Simulation summary

With WC, we obtain for the (010) face of Pt2MgSi2 (C2/m, no. 12) (10.3 Å thick film) a density of states within about 0.2 eV of the Fermi energy of 0.377 states/eV per atom.
Calculations on WTi2 (I4/mmm, no. 139) with LDA (remark: doubtful: it includes the strain energy of another functional's geometry) yield an E_form of 0.05 eV per atom.
With r²SCAN, we obtain for Cu_Co in HfCo2Si2 (I4/mmm, no. 139) (substituted fraction x = 1/10) a lattice parameter along the a axis of 3.707 Å, a c-axis lattice parameter of 9.584 Å, an average distance from the impurity site to the 4 nearest atoms of 2.277 Å and a lattice volume change on a per-atom basis of 0.787 %.
With r²SCAN, we obtain for AlIn2NAs2 (I-4m2, no. 119) a calculated band-gap energy of 0.00 eV.
Calculations on Co2Pt5Fe3 (P2/m, no. 10) with r²SCAN yield a calculated band-gap energy of 0.00 eV.
Calculations on a neutral Br vacancy in Cs2InCrBr6 (Fm-3m) (30-atom cell) with DD-RSH-CAM (remark: not the ground state) yield a calculated maximum bandgap in the neighbourhood of the Fermi energy of 2.368 eV, a calculated energy gap between occupied and unoccupied states of 2.368 eV, a net spin magnetization integrated over the cell of 10 μ_B and a largest atomic spin magnetic moment of 3.740 μ_B.
Calculations on Ti_Ru[0] (site 1 of 3) in Ru5Ti4Si (P4/mmm, no. 123) (supercell size: 40 atoms) with r²SCAN yield an average outward displacement of the defect's nearest neighbors of 0.029 Å and a maximum host-atom displacement of 0.030 Å.
With PBEsol+DMFT, we obtain for Ag5Ni6Ir (Immm, no. 71) a max. long-lived d moment (PM state) of 0.408 μ_B, a largest instantaneous d-shell magnetic moment of 1.025 μ_B and a quasi-particle mass in units of the bare band mass of 2.270.
Calculations on WTiZrTe6 (P312, no. 149) with LDA (remark: doubtful: the cell and its end members may not have kept one structure) yield an energy relative to the composition-weighted average of ZrTi2Te6 and ZrW2Te6 in their P-31m forms of 2.402 meV per atom.
With GGA-PBEsol, we obtain for Ca2GeS4 (Fddd, no. 70) a hole effective mass (harmonic mean over directions) of 0.842 m₀.
Calculations on the (11-20) face of PtNiO3 (R-3, no. 148) (7.7 Å thick film) with AM05 (remark: not the ground state) yield a work function φ of 6.22 eV.
With PET-OMAD-S (machine-learned potential), we obtain for the (11-20) face of ZrCaP2 (R3m, no. 160) (9.4 Å thick film) a surface energy σ of 1.17 J/m2.